CoPdSe<sub>2</sub> [#166] (+2.4% biaxial strain in (0001), no Poisson relaxation) was studied in DFT (PBE), where its mean density of states in a window of roughly ±0.2 eV centred on E<sub>F</sub> equals 0.955 states/eV per atom, its average band velocity magnitude at E<sub>F</sub> equals 2.316 10⁵ m/s, its strain energy per atom equals 9.380 meV per atom and its mean biaxial stress (tension positive) equals 3.193 GPa.

Within DFT-LDA, Hf<sub>3</sub>NbO<sub>8</sub> [#10] (remark: doubtful) is found to have a mean density of states in a window of roughly ±0.4 eV centred on E<sub>F</sub> of 0.262 states/eV per atom.